DFT results

When N substituting for C (site 1 of 2) in 4H-silicon carbide (1-in-16 doping, with -1.6% equibiaxial strain parallel to (0001)) is calculated with DFT (LDA) (remark: doubtful: it includes the strain energy of another functional's geometry), the substitution energy is -0.98 eV.

When Hg substituting for Au in auricupride (AuCu3) (site fraction 1/8) is calculated with RPBE (remark: doubtful: it includes the strain energy of another functional's geometry), the substitution energy is 0.27 eV.

We ran DFT-PBE on Fe substituting for Cu in CuTi2S4 [I41/amd, no. 141] (site fraction 1/4) and found that its substitution energy is 0.63 eV.

We ran SevenNet-l3i5+D3(BJ) (machine-learned potential) on P substituting for Se in ordered Hf0.5Zr0.5S1.5Se0.5 [P3m1, no. 156] (site fraction 1/4) and found that its substitution energy is 1.71 eV.

When N substituting for O in titanium dioxide (anatase) (1-in-20 doping, with +2.4% equibiaxial strain parallel to (001)) is calculated with DFT-PBE, the substitution energy is 4.95 eV.

When Na substituting for Sr in SrCd2As2 [P-3m1, no. 164] (biaxially strained by +1.2% in the ordered crystal's own (0001) plane, 1 out of 6) is calculated with MACE-MPA-0 (machine-learned potential), the substitution energy is 1.79 eV.

We ran DFT (LDA) on As substituting for Ge in GeSi7 [Amm2] (1 in 4) (remark: doubtful: it includes the strain energy of another functional's geometry) and found that its substitution energy is 0.23 eV.

When N substituting for C (site 1 of 2) in Zr5Al2C3 [R-3m, no. 166] (site fraction 1/9) is calculated with DFT-PBEsol (remark: doubtful: it relaxed to a cell whose proportions differ from the given one's by over 8%), the substitution energy is -2.23 eV.

We ran DFT-PBE on Nb substituting for Ti in rock salt titanium nitride [Fm-3m, no. 225] (site fraction 1/16) and found that its substitution energy is 1.55 eV.

When La substituting for Y in yttrium orthoaluminate [Imma, no. 74] (site fraction 1/8) is calculated with DFT-r2SCAN, the substitution energy is 0.23 eV.

When Sn substituting for Nb in Ta2NbC3 [P-3m1, no. 164] (site fraction 1/4) is calculated with r²SCAN+SOC (remark: doubtful: it includes the strain energy of another functional's geometry), the substitution energy is 5.80 eV.

We ran DFT-PBEsol on Nb substituting for Ta in CrTaO4 [Cmmm] (1 in 4) and found that its substitution energy is 0.49 eV.